First-principles data

With PBEsol on HSE06 bands, we obtain for hole carriers in wurtzite-derived N₃PZn₂ (remark: Along at least one direction, the mobility isn't converged) a μ_drift (300 K) of 71 cm² V⁻¹ s⁻¹, a weighted mobility (T = 300 K) of 140 cm² V⁻¹ s⁻¹, a diffusivity D (T = 300 K) of 1.8 cm²/s, a momentum relaxation time at 300 K of 36 fs, a conductivity mass (300 K) of 0.89 m_e and a total DOS mass md* at T = 300 K of 1.5 m_e.
With PBEsol on HSE06 bands + SOC, we obtain for electrons in rhombohedral BiAlO3 (space group R3c) (remark: The mobility isn't shown to be converged with the carriers' mesh of wavevectors; The power factor isn't converged with the carriers' mesh of wavevectors) a drift mobility along the a axis at 300 K of 73 cm² V⁻¹ s⁻¹ and a drift mobility along the c axis at 300 K of 69 cm² V⁻¹ s⁻¹.